First-principles data

- amorphous InGaZnO4 (cooled at 270 K/ps), In atom (bonded to 6 O; 3.80 Å from the defect) at an O vacancy (charge +2; the missing O was bonded to 1 In, 2 Ga and 1 Zn; nearest metals Ga at 2.1 Å, In at 2.2 Å, Ga at 2.3 Å, Zn at 2.4 Å and Ga at 3.6 Å): DFT-r2SCAN (remark: not checked against measurements; a learned potential made the glass; without the cell's charged background, about 0.2 eV higher per unit of positive charge; with the core hole its sign may differ) initial-state In 1s core-level binding energy shift relative to the In average in the defect-free film 0.38 eV, In 1s binding energy shift in the initial-state approximation, relative to the same atom without the defect 0.37 eV
- Si–H bond oxidation in Si(OH)3-H by aqueous HO2⁻, with 3 extra water molecules treated explicitly, 1 mol L⁻¹ etchant, oxidation via a multistep mechanism: ωB97M-V/SMD//B3LYP-D4 (remark: this method missed its lab check; probably too high, as this functional overestimates saddles with a long O-O bond) gas-phase electronic term ΔE‡_gas of the Gibbs energy of activation at 25 °C 64.9 kJ/mol, continuum solvation contribution to the Gibbs energy of activation at 25 °C 7.4 kJ/mol, ZPE correction to the activation free energy at 25 °C -7.7 kJ/mol, thermal enthalpy correction to ΔG‡ (excluding ZPE) at 25 °C 0.6 kJ/mol, -TΔS term in the Gibbs free energy barrier at 25 °C 0.0 kJ/mol
- clean Co(0001) surface, surface Co atom (bonded to 9 Co, and to S of the adsorbate; 0.1 Å above the adsorbate-free surface's top heavy atom; one of 2 alike) beside intact adsorbed MeSH, areal coverage of 1.19 per square nanometer: r²SCAN+rVV10 (remark: at best metastable, as a reacted form is lower) d_min(Co–Co) 2.43 Å, maximum bond distance r_max(Co–Co) 2.54 Å, cobalt–sulfur bond distance to the adsorbate 2.20 Å
- gaseous Ti(C10H21N3)(C5H5)2 (C10H21N3 has SMILES CC(C)N=C([N-]C(C)C)[N-]C(C)C), from the crystal with space group P21/c, 4 formula units per primitive cell: rev-vdW-DF2 (remark: the crystal's bond lengths may be wrong, to judge by measurements) dipole moment 3.34 D, mean distance between bonded titanium and nitrogen atoms 1.973 Å, mean distance between bonded titanium and carbon atoms 2.450 Å
- pair of neutral Ca and Cr atoms in vacuum, lowest state found, E(AB) − E(A) − E(B): scalar-relativistic r²SCAN (remark: not checked against measurements) interatomic potential at 1.1 Å 45.15 eV, interatomic potential at 1.2 Å 29.15 eV, interatomic potential at 1.3 Å 18.78 eV, interatomic potential at 1.4 Å 12.15 eV, interatomic potential at 1.5 Å 8.037 eV, interatomic potential at 1.6 Å 5.530 eV
- bare W(110), reaction RuCpEt(CO)2 → C9H9O2Ru* + H* (by C-H scission; RuCpEt(CO)2 = dicarbonyl(cyclopentadienyl)(ethyl)ruthenium), 1.13 nm² cell: rev-vdW-DF2//r²SCAN+rVV10 (remark: not checked against measurements) reaction energy from the separated reactants to the adsorbed products, with the surface annealed -4.57 eV
- ruthenium aluminide (space group Pm-3m, #221), free-standing 3.13 nm thick (100) film, 21 atomic planes, both outermost planes Al, [010] transport at 300 K: DFT-r2SCAN (remark: not checked against measurements) ballistic conductance per unit width at E − E_F = -0.2 eV 51.5 G₀/nm, ballistic conductance per unit width at E − E_F = -0.1 eV 47.6 G₀/nm, ballistic conductance per unit width at E − E_F = +0.1 eV 40.0 G₀/nm, ballistic conductance per unit width at E − E_F = +0.2 eV 35.0 G₀/nm
- hydroxyl-terminated α-Al2O3(0001) at a bridging OH coverage of 15.3 nm⁻², F atom (bonded to 2 Al of the surface) of reacted SnF4 (split into F3HOSn (with OH from the slab, on O) and F (on Al)), areal coverage of 0.73 per square nanometer: HSE06 ΔSCF on r²SCAN+rVV10 geometries (remark: its lab check passed, but had no case like this; other products may be lower) F 1s XPS peak position on a binding-energy scale zeroed at the adsorbate-free surface's vacuum level and calibrated with one measured line 689.33 eV
- TS2 for Si–N cleavage in Si(NH2)3-N(CH3)SiH3 (SiCN cluster model) by HF + H3O⁺ in water, 3 further explicit waters, etchant at 1 mol/L, its parts already together, associative path; at this point: Si-O forms: B3LYP-D4/C-PCM length of the Si–N bond to the leaving group 1.747 Å, absolute value of the imaginary frequency 90 1/cm, Si···O distance for the bond being formed 2.529 Å, entering group–reaction centre–leaving group angle 168 °
- removal of one bromine atom from an isolated CCl2Br2 molecule to leave CCl2Br: CCSD(T)//ωB97X-D3(BJ) (remark: not checked against measurements) 0 K bond dissociation energy 2.26 eV
- MoSi2-type Hf2Cu (space group I4/mmm), r2SCAN structure: DFT-HSE06 a-axis ρ₀λ figure of merit in the constant-mean-free-path approximation 15.7 ×10⁻¹⁶ Ω m², ρ₀λ product along c (constant mean free path approximation) 26.8 ×10⁻¹⁶ Ω m², ρλ (constant λ, from direction-averaged σ) 18.2 ×10⁻¹⁶ Ω m²
- the Rh vacancy on Rh-terminated Pnma Rh2Si(100), ideal cut, lowest-energy termination: RPBE + transition-state theory with r²SCAN vibrations (remark: the same calculation in r2SCAN missed its lab check on pure metals' adatoms; a lower path may exist; a lower form of the defect may exist) log10 of the defect diffusivity perpendicular to [010] in cm²/s at 300 °C -18.8, log10 of the surface mass-transport diffusivity δD (cm³/s) at 100 °C across [010], stoichiometric crystal -40.2, log10 of the surface mass-transport diffusivity δD (cm³/s) at 300 °C across [010], stoichiometric crystal -29.2, log10 of the surface mass-transport diffusivity δD (cm³/s) at 400 °C across [010], stoichiometric crystal -26.1
- copper, point defect P_Cu: DFT-PBEsol (remark: this method missed its lab check) relaxation volume ΔV_rel 1.0 Å^3, strain derivative of the formation energy under tensile biaxial strain in the (111) plane -13 meV/%, strain derivative of the defect formation energy under uniaxial tension along [100] -2 meV/%
- Σ31 (651)[-111] symmetric tilt grain boundary in fcc Al: DFT-PBEsol (remark: not checked against measurements) work of separation 1.87 J m⁻²
- gaseous [BH2(NH2)]2: PBE0-D3(BJ) coordination bond length B-H, central atom to ligand 1.205 Å, coordination bond length B-N, central atom to ligand 1.597 Å, IAO partial charge of the central B atom -0.07 e, q_Bader(B), central atom 1.98 e, distance between the two central atoms 2.209 Å
- gaseous [TaF5]2: PBE0-D3(BJ) shortest Ta-F bond length (center to ligand) 1.831 Å, longest Ta-F bond length, centre to ligand 2.090 Å, IAO partial charge of the central Ta atom 2.25 e, q_Bader(Ta), central atom 3.29 e, distance between the two central atoms 3.418 Å
- bare monoclinic WO3(001), ordered monolayer of the thiol C11H22S (R-SH → RS* + H*, R = undec-10-enyl, H* on a surface anion), 3.69 molecules per nm², 2 per cell: r²SCAN+rVV10 on rev-vdW-DF2 geometries (remark: not checked against measurements; protons moved, so the layer isn't quite the equation's product) average reaction energy per adsorbate (uncoated surface and gas as reference, negative = favourable) -1.78 eV
- dried a-SiO2 slab with a free OH coverage of 1.4 nm⁻² and strained Si exposed at the surface, O atom (in CH3O3S; bonded to S, and to Si of the surface) of reacted MeSO3H (split into CH3O3S (on Si) and H (on O)), areal coverage of 0.69 per square nanometer: HSE06 ΔSCF on r²SCAN+rVV10 geometries (remark: its lab check passed, but had no case like this; one small patch, and a learned potential made the glass; the surface is metastable, as it has a lower form; other products may be lower) O 1s XPS peak position on a binding-energy scale zeroed at the adsorbate-free surface's vacuum level and calibrated with one measured line 539.41 eV, O 1s chemical shift referenced to the substrate's own O 1s line 1.25 eV
- N(CH3)3 on Rh(111): r²SCAN+rVV10//rev-vdW-DF2 (remark: the same calculation in rev-vdW-DF2 missed its lab check; the slab's lower magnetic state isn't used) chemisorption or physisorption energy (negative if bound) -1.60 eV, formation energy w.r.t. CH4(g) + NH3(g) + H2(g) 1.36 eV
- H-covered AlN(0001), reaction GaCH3(g) + H* → GaH(CH3)* (insertion in a surface bond) at a surface Al atom, H on three top atoms in four, 1.00 nm² cell: r²SCAN+rVV10 (remark: not checked against measurements; other bonds change too; the saddle may be that of another motion) energy barrier of the reverse step 1.37 eV
- the gas-phase dissociation TiClBr2 → TiBr2 + Cl: r²SCAN-D4//ωB97X-D3(BJ) (remark: not checked against measurements) 0 K bond dissociation energy 4.65 eV
- pair of neutral Co and Sn atoms in vacuum, cobalt projectile, tin target at rest, energies in the laboratory system, classical scattering by the repulsive branch of the lowest state identified: scalar-relativistic r²SCAN (remark: not checked against measurements) −(1/N)(dE/dx)_n at E = 150 eV 289 eV Å², −(1/N)(dE/dx)_n at E = 449 eV 547 eV Å², −(1/N)(dE/dx)_n at E = 1496 eV 977 eV Å², −(1/N)(dE/dx)_n at E = 4489 eV 1570 eV Å²
- amorphous Al2O3 film on amorphous InGaZnO4, O atom (bonded to 3 Al at 1.73 to 1.93 Å; 2.2 Å from the defect's centre; 2.3 Å into the amorphous Al2O3 from the interface) at an O vacancy (charge +2; 0.4 Å into the amorphous Al2O3 from the interface) in a stack: DFT-HSE06 (remark: one small model of the interface; includes a wider rearrangement of the stack; atoms move off their sites) IAO-derived net atomic charge q(O) in the ground state -0.89 e
- gas-phase reaction BiMe2(OSiMe3) → BiMe2 + OSiMe3: CCSD(T)//PBE0-D3(BJ) (remark: not checked against measurements) BDE at 298 K 330.2 kJ/mol